Calculated properties

Crystal & Symmetry & Theory & Magnetic moment [μB/atom] \\
\hline
trigonal Au2Ni7 & P-31m & LDA & 0.42 \\
trigonal Co4In3Y2 & P-3m1 & PBEsol & 0.34 \\
trigonal CoNb2 & P-3m1 & r2SCAN & 0.44 \\
monoclinic FeRu5Sn6 & C2/m & HSE06 & 0.52 \\